Computed values

HCOOH* dissociation into HCO* and OH* on Cl-precovered Mo(110) (5.3 Cl/nm²) (1.12 nm² cell) was studied in rev-vdW-DF2 (remark: the layer rearranges into a higher form than its reference, and a lower one may exist), where its TS C···O distance (bond cleavage) equals 1.90 Å, its imaginary frequency of the transition state (magnitude, rigid slab) equals 360 cm-1, its net adsorbate charge at the transition state from Bader analysis equals -1.17 e and its zero-point energy correction to the forward activation energy equals -0.07 eV. HCOO(ads) → HCO(ads) + O(ads) on the Ru(0001) surface was studied in rev-vdW-DF2, where its TS C···O distance (bond cleavage) equals 1.68 Å, its imaginary frequency of the transition state (magnitude, rigid slab) equals 408 cm-1, its net adsorbate charge at the transition state from Bader analysis equals -0.98 e and its zero-point energy correction to the forward activation energy equals -0.08 eV. Within rev-vdW-DF2, CHCHO(ads) → C2H2(ads) + O(ads) on the Ir(211) surface is found to have a TS C···O distance (bond cleavage) of 1.89 Å, an imaginary frequency of the transition state (magnitude, rigid slab) of 454 cm-1, a net adsorbate charge at the transition state from Bader analysis of -0.82 e and a zero-point energy correction to the forward activation energy of -0.05 eV. CCHCHC(C)O(ads) → CCHCHCC(ads) + O(ads) on the Rh(211) surface was studied in rev-vdW-DF2, where its TS C···O distance (bond cleavage) equals 2.01 Å, its imaginary frequency of the transition state (magnitude, rigid slab) equals 367 cm-1, its net adsorbate charge at the transition state from Bader analysis equals -1.31 e and its zero-point energy correction to the forward activation energy equals -0.09 eV. the decomposition of chemisorbed or physisorbed CH3O to surface-bound CH3 and O on Al/Sc-terminated Al3Sc(111) was studied in rev-vdW-DF2, where its TS C···O distance (bond cleavage) equals 2.08 Å, its imaginary frequency of the transition state (magnitude, rigid slab) equals 486 cm-1, its net adsorbate charge at the transition state from Bader analysis equals -1.41 e and its zero-point energy correction to the forward activation energy equals -0.14 eV. Within rev-vdW-DF2, the decomposition of chemisorbed or physisorbed CH3N(CH3)CHCH(CH3)O to surface-bound CH3CHCHN(CH3)CH3 and O on Ni/Si-terminated NiSi(111) is found to have a TS C···O distance (bond cleavage) of 1.84 Å, an imaginary frequency of the transition state (magnitude, rigid slab) of 508 cm-1, a net adsorbate charge at the transition state from Bader analysis of -1.44 e and a zero-point energy correction to the forward activation energy of -0.08 eV. the reaction CO* → C* + O* on N-terminated ε-TaN(10-11) was studied in rev-vdW-DF2, where its TS C···O distance (bond cleavage) equals 2.11 Å, its imaginary frequency of the transition state (magnitude, rigid slab) equals 286 cm-1, its net adsorbate charge at the transition state from Bader analysis equals -1.87 e and its zero-point energy correction to the forward activation energy equals -0.04 eV. the reaction CH3C(C)O* → CH3CC* + O* on Cu(111) was studied in rev-vdW-DF2, where its TS C···O distance (bond cleavage) equals 1.89 Å, its imaginary frequency of the transition state (magnitude, rigid slab) equals 439 cm-1, its net adsorbate charge at the transition state from Bader analysis equals -1.19 e and its zero-point energy correction to the forward activation energy equals -0.06 eV.